DFT results

Calculations on off-center C on Al's site in Pt2Al3 [P-3m1] (the 2d Al site) with DFT-r2SCAN yield a relaxation volume V_rel calculated with a supercell of 180 lattice sites of 0.3 Å3, a shortest defect–Pt distance of 1.91 angstrom, an off-center displacement of the C defect atom of 1.06 angstrom and a Bader charge of the C defect atom of -0.66 e.

Calculations on an interstitial Zn atom in α-quartz SiO2 (in the lowest form on its migration path) with DFT-HSE06 (remark: a rival form or path lies close; not checked against measurements) yield a lowest eigenvalue of the elastic dipole tensor in charge state 0 (positive for lattice expansion) of 0.6 eV, a middle principal value of the elastic dipole tensor Pij at q = 0 (positive = expands the crystal) of 3.9 eV and a largest eigenvalue of the defect force-dipole tensor at charge 0 (positive when the defect expands the lattice) of 11.3 eV.

With r2SCAN+rVV10, we obtain for polar orthorhombic (Pca21) Hf0.5Zr0.5O2 with Gd on 3.12% of the cation sites, Ga on 3.12% of the cation sites and compensating vacancies on 1.56% of the O sites (stress-free, one quasi-random Hf15Zr15GdGaO63 cell, uniform polarization reversal with oxygen crossing the cation planes, through Pbcm) (remark: not checked against measurements) a polarization reversal barrier of 134.3 meV per formula unit, an energy of the switched state referenced to the as-built state, dopants staying on the same sites of 6.6 meV per formula unit and a Ps = ΔP/2 along the c axis of 68.0 μC/cm2.

With ωB97M-V//ωB97X-D3(BJ), we obtain for the gas-phase dissociation IrCp(CO)(PMe3) → IrCp(CO) + PMe3 (remark: not checked against measurements; a ground state's spin is unsure) a ΔE_diss(0 K) of 3.09 eV.

Calculations on the reaction O-H* + Hf(OtBu)4 → O-Hf(OtBu)3* + tBuOH (Hf(OtBu)4 = tetrakis(tert-butoxo)hafnium) on a-MoO3 surface (4.1 OH nm⁻²) representing the native oxide of molybdenum (1.46 nm² cell, gas at 10 Pa) with transition-state theory on optB88-vdW//r2SCAN+rVV10 (remark: r2SCAN+rVV10 missed its lab check on sticking probabilities; a structure isn't fully relaxed; an upper limit; no saddle was found; one patch of a glass that a learned potential made; with estimated vibrations) yield a log10 of the net turnover frequency in s⁻¹ at 150 °C, neglecting competing reactions of 4.1, a log10 of the net turnover frequency in s⁻¹ at 250 °C, neglecting competing reactions of 4.0, a log10 of the net turnover frequency in s⁻¹ at 350 °C, neglecting competing reactions of 4.0 and a log10 of the net turnover frequency in s⁻¹ at 450 °C, neglecting competing reactions of 3.9.

With DFT-PBEsol, we obtain for P42/nmc-phase Hf0.5Zr0.5O2 whose cation sites are 6.25% Ga and whose O sites are 1.56% vacant, the vacancies compensating the dopant (clamped to the polar phase's (001) plane at -1% biaxial strain, in its own lowest orientation, one quasi-random Hf15Zr15Ga2O63 cell) (remark: not checked against measurements) a theoretical energy band gap (counting any defect levels) of 4.1 eV.

With r2SCAN-D4/SMD//B3LYP-D4 with no outer waters, we obtain for the aqueous conversion of [B(C4H4O6)(OH)2]⁻ (tetrahedral, singlet, ligand bound by 1 alcohol O and 1 carboxyl O, protonated at alcohol O and carboxyl O) to [B(C4H3O6)(OH)(H2O)]⁻ (tetrahedral, singlet, ligand bound by 1 alcohol O and 1 carboxyl O, protonated at alcohol O) (balanced by liquid water; ligand, in any protonation state: L-tartrate) (remark: not checked against measurements) a change in standard Gibbs free energy at 25 °C of 5.4 kJ/mol.

Calculations on the reaction cyclo[CH2CH2CHCHCH]* → CpH* + H* on Al-terminated Al3Ta(110) with harmonic transition-state theory on RPBE//rev-vdW-DF2 yield a log10(k1/s⁻¹), forward step, T = 200 °C of 0.1, a log10(k1/s⁻¹), forward step, T = 300 °C of 2.4, a log10(k1/s⁻¹), forward step, T = 400 °C of 4.0 and a log10 of the reverse rate coefficient in s⁻¹ per surface site at 300 °C, for unit coverages of the reacting species of 8.8.

With transition-state theory on optB88-vdW//r2SCAN+rVV10, we obtain for the reaction Mo(NMe2)4 → C8H23MoN4* + H* (by C-H scission; Mo(NMe2)4 = tetrakis(dimethylamido)molybdenum) at a full inhibitor layer of (dimethylamino)trimethylsilane (bound by SiMe3(NMe2) → SiC5H14N* + ½ H2; 2.0 per nm²) on clean W(110) surface (1.48 nm² cell, gas at 10 Pa) (remark: not checked against measurements; an unconfirmed saddle; with estimated vibrations) an Arrhenius parameter Ea for the rate constant from the adsorbed state at 250 °C of 1.50 eV, a log k (base 10, k in s⁻¹) for the surface reaction from the adsorbed state at 250 °C of -5.9 and a log10 γ (γ = reaction probability per collision) at 250 °C of -17.8.

With DFT-r2SCAN, we obtain for an O atom (neighbours Ga at 1.84 Å (which has 3 O), Ga at 1.92 Å (4 O), In at 2.26 Å (6 O); 2.2 Å from the defect) at an O vacancy (charge +1; the missing O was bonded to 1 In and 2 Ga; nearest metals Ga at 1.7 Å, In at 2.1 Å, Ga at 2.1 Å, Ga at 3.2 Å and In at 3.2 Å) in amorphous In-Ga oxide (In:Ga = 3:1) (remark: not checked against measurements; a learned potential made the glass; this form is never the stable one in HSE06) an isotropic hyperfine interaction constant of the ¹⁷O nucleus of -50.1 MHz, a smallest-magnitude principal value of the ¹⁷O hyperfine tensor of -37.4 MHz, a principal ¹⁷O HFCC (middle in magnitude) of -37.8 MHz and a principal value of A(¹⁷O) with the largest magnitude of -75.1 MHz.

With harmonic transition-state theory on optB88-vdW//rev-vdW-DF2, we obtain for the surface reaction SiH2Cl2_ads → SiHCl2_ads + H_ads on C54-type TiSi2(131) terminated by both Si and Ti atoms (axis convention a < b < c) (remark: the same calculation in rev-vdW-DF2 missed its lab check on barriers; it probably has a faster way to split) a log10(k1/s⁻¹), forward step, T = 200 °C of 12.4, a log10(k1/s⁻¹), forward step, T = 300 °C of 12.4, a log10(k1/s⁻¹), forward step, T = 400 °C of 12.4, a log10 of the reverse rate coefficient in s⁻¹ per surface site at 300 °C, for unit coverages of the reacting species of 7.8 and a common logarithm of the reaction probability per molecule striking the surface from the gas at 300 °C of 0.0.

With binary-encounter-Bethe (BEB) theory on Hartree-Fock orbitals with an ωB97M-V threshold, we obtain for gaseous 2-C4F8 (name: (E)-octafluoro-2-butene) (remark: not checked against measurements) a total ionization cross section at an incident electron energy of 100 eV of 12.2 Å², a total ionization cross section at an incident electron energy of 200 eV of 11.7 Å², a total ionization cross section at an incident electron energy of 500 eV of 7.93 Å² and a total ionization cross section at an incident electron energy of 1000 eV of 5.11 Å².

Calculations on the gas-phase reaction CH3CH2OH + cyclo[NHSiH2NHSiH2] → CH3CH2OSiH2NHSiH2NH2 (second reactant: a molecular model of a silazane ring of two Si; surface modeled: silicon nitride) with CCSD(T)//ωB97X-D3(BJ) (remark: not checked against measurements; a structure keeps a stray imaginary mode) yield a H(products) − H(reactants) at 298 K of -139.5 kJ/mol.

With HISS, we obtain for hydrogen interstitial near the interface of nitrided SiO2 on polar 4H-SiC surfaces (1.9 Å into the amorphous SiO2 from interface 1, the Si face, (0001), of 4H-SiC against nitrided SiO2, bonded to 1 N at charge +1, bonded to 1 Si at charge -1, Fermi level at the VBM of 4H-SiC, against H2 molecules) (remark: one site in one model; not checked against measurements) a formation energy, charge state +1 of -1.87 eV, a formation energy, charge state 0 of 2.40 eV and a formation energy, charge state -1 of 3.41 eV.

With r2SCAN with half a core hole, we obtain for an O atom (neighbours Zn at 1.92 Å (which has 4 O), Zn at 1.94 Å (4 O), In at 2.01 Å (4 O); 3.12 Å from the defect) at an O vacancy (charge +2; the missing O was bonded to 3 In; nearest metals In at 2.5 Å, In at 2.5 Å, In at 2.5 Å, In at 3.3 Å and Zn at 3.4 Å) in a-InGaZnO (In:Ga:Zn = 2:1:2) (remark: such values missed their lab check; a learned potential made the glass; includes a lasting rearrangement of the glass) an oxygen K-edge absorption threshold shift ΔE relative to the same atom in the absence of the defect of -1.09 eV and a shift of the intensity-weighted mean energy of the O K-edge absorption vs. the same atom with the defect absent of -0.09 eV.

Calculations on CH3CHC* dissociation to CH2CHC* + H* over Si-terminated HfSi(210) (lattice constants b < c < a) with harmonic transition-state theory on RPBE//rev-vdW-DF2 yield a log10(k1/s⁻¹), forward step, T = 200 °C of 5.5, a log10(k1/s⁻¹), forward step, T = 300 °C of 6.7, a log10(k1/s⁻¹), forward step, T = 400 °C of 7.5 and a log10 of the reverse rate coefficient in s⁻¹ per surface site at 300 °C, for unit coverages of the reacting species of 8.9.

With r2SCAN with HSE06 band edges, we obtain for As on O's site in WO3 [P21/c] (on the 4e site with 2 W neighbours at a mean 1.91 Å) (remark: a lower state may be missing; a further charge may be stable; this method missed its lab check) a most positive stable charge of 5 e and a lowest thermodynamically stable charge state of 4 e.

Calculations on atomic H on N-precovered Ru(0001) (3.9 N/nm²) (1.02 nm² cell) with rev-vdW-DF2 (remark: this method missed its lab check on clean surfaces; the search may have missed a lower arrangement of the layer) yield an E_form (ref. H2(g)) of -0.47 eV and a change in E_ads with respect to the pristine surface (positive = less strongly bound) of 0.15 eV.

Calculations on H_i near the a-HfO2/a-SiO2 interface (0.7 Å into the amorphous SiO2 from interface 2, bonded to 1 O at charge +1, bonded to 1 Hf at charge -1) with DFT-HSE06 (remark: one site in one model; its depth differs with its charge; this method missed its lab check; includes rebonding) yield a ΔQ (+1/-1) of 14.9 amu^½ Å.

Calculations on acetone adsorbed on hydroxylated anatase TiO2(001), with 4.7 terminal OH per nm² (coverage 0.78 per nm², intact) with r2SCAN+rVV10 (remark: the real surface's reconstruction is left out; at best metastable, as a reacted form is lower in r2SCAN+rVV10) yield an energy cost of deforming the surface to its adsorbed geometry of 0.12 eV, an adsorbate distortion energy of 0.02 eV, an interaction energy of the deformed adsorbate and surface of -0.93 eV and a nonlocal dispersion component of E_ads of -0.20 eV.

With DFT-r2SCAN, we obtain for B on N's site in BN [F-43m] (charge +2) (remark: such values missed their lab check) a N 1s BE(defective) − BE(pristine), initial state only, 2-atom mean for the lower-valued of 2 kinds of site at 2.4 Å from the defect centre of 1.40 eV, a nitrogen 1s initial-state chemical shift in binding energy, referenced to the perfect lattice and averaged over the 2 atoms in the higher-valued of 2 distinct sets lying 2.4 Å from the centre of the defect of 1.52 eV, a N 1s binding-energy shift from the defect-free crystal in the initial-state approximation (average of 2 atoms 2.5 Å from the defect center) of 1.84 eV, a N 1s binding-energy shift from the defect-free crystal in the initial-state approximation (average of 2 atoms 2.6 Å from the defect center) of 1.13 eV and a N 1s binding-energy shift from the defect-free crystal in the initial-state approximation (average of 4 atoms 2.7 Å from the defect center) of 1.70 eV.

Calculations on the reaction Ge2H6(g) → Ge2H5* + H* (dissociative adsorption) at two neighbouring atoms of a step's edge (bare Si and bare Si) on otherwise H-passivated Si(001)-2×1 surface with non-rebonded SB steps (4.73 nm² cell) with HSE06-D3(BJ)//r2SCAN+rVV10 (remark: not checked against measurements) yield an adsorption energy before reaction (negative if bound) of -0.57 eV and a reaction energy relative to the separated reactants of -2.85 eV.

With DFT-r2SCAN, we obtain for an O atom (bonded to 2 Ga and 2 Zn; 2.91 Å from the defect) at an O vacancy (charge 0; the missing O was bonded to 1 Ga and 3 Zn; nearest metals Zn at 1.4 Å, Ga at 1.6 Å, Zn at 2.0 Å, Zn at 2.0 Å and Ga at 3.1 Å) in amorphous In-Ga-Zn oxide (In:Ga:Zn = 1:3:2) (remark: not checked against measurements; a learned potential made the glass; with the core hole its sign may differ) an initial-state O 1s core-level binding energy shift relative to the O average in the defect-free film of 0.12 eV and an initial-state O 1s core-level shift (CLS) from the same atom's binding energy in the pristine structure of 0.07 eV.

Calculations on an isolated system of one neutral fluorine atom and one neutral silicon atom (lowest electronic state found, positive if the Si end is positive) with scalar-relativistic r2SCAN yield a permanent dipole moment (PDM) at R = 1.4 Å of -0.46 D.

Calculations on a surface Ni atom (bonded to 6 Al and 4 Ni, and to I of the adsorbate; 0.1 Å below the adsorbate-free surface's top heavy atom; one of 2 alike) beside intact adsorbed TiI4 on clean (110)-oriented NiAl surface (coverage 1.08 per nm²) with r2SCAN on r2SCAN+rVV10 geometries (remark: at best metastable, as a reacted form is lower) yield a ground-state partial charge on Ni from Bader analysis of -1.35 e and a QTAIM charge of Ni in the presence of the core hole, including the hole's charge of -0.56 e.

Calculations on the gas-phase dissociation SiMe2(CF3) → SiMe(CF3) + CH3 with B2GP-PLYP-D3(BJ)//ωB97X-D3(BJ) (remark: not checked against measurements) yield a ΔE_diss(0 K) of 2.71 eV.

With DD-PBE0, we obtain for O_i defect in amorphous In-Ga-Zn oxide, cation ratio In:Ga:Zn = 4:2:3 (at a site where it rests at charge 0 as a peroxide ion, with O bonded to In at 2.11 Å, In at 2.29 Å, and O bonded to In at 2.17 Å, In at 2.21 Å) (remark: a learned potential made the glass; not checked against measurements, and a related check on crystals missed; one site in one model) a charge-state transition level (0/2-) under the CBM of 0.93 eV and a charge-state transition level (0/2-) referenced to the VBM of 2.14 eV.

Calculations on a Ga atom (neighbours O at 1.80, 1.88 and 1.89 Å; H at 1.61 Å; nearest metal Zn at 2.88 Å; 1.61 Å from the defect) at an O vacancy holding one H (charge +1; as H on metal; the missing O was bonded to 1 In and 2 Ga; nearest metals Ga at 1.8 Å, Ga at 2.0 Å, In at 2.5 Å, In at 3.2 Å and Zn at 3.2 Å) in a-InGaZnO4 (cooling rate 270 K/ps) with DFT-r2SCAN (remark: such values missed their lab check; a learned potential made the glass; includes a lasting rearrangement of the glass) yield a C_Q(⁷¹Ga) of -6.4 MHz and a quadrupole asymmetry parameter η of 0.37.

Calculations on a freestanding (11-20)-oriented film of wurtzite AlN (P63mc, 8 cation layers thick) (bare) with one-shot HSE06 on r2SCAN+rVV10 orbitals and geometries (remark: this method missed its lab check; the k-mesh can miss a band edge) yield a bulk-referenced ionization potential (average of the two surfaces) of 6.81 eV.

With a collision-limit estimate on PBE0-D3(BJ) with Lindemann falloff, we obtain for the gas-phase reaction Al(CH3)Cl2 → AlCl2 + CH3 (remark: not checked against measurements) a log10 of the upper limit to the rate constant in s⁻¹ at 300 °C in 100 Pa of N2 of -13.2.

Calculations on Ag adatom on free-standing graphene with a F-passivated six-atom pore (one ring missing), one F on each of the 6 rim atoms with HSE06+rVV10 on r2SCAN+rVV10 geometries (remark: not checked against measurements) yield a through-sheet diffusion barrier from where the atom lands of 2.44 eV.

Calculations on a Cl atom (in Cl3Si; bonded to Si; one of 2 alike) of reacted SiCl4 (split into Cl3Si (on Al and O) and Cl (on Al)) on bare α-Al2O3(0001) (coverage 0.73 per nm²) with HSE06 ΔSCF on r2SCAN+rVV10 geometries (remark: not checked against measurements; other products may be lower) yield a Cl 2p3/2 core-level shift with respect to Si-bound Cl in gaseous SiCl4 of -1.63 eV.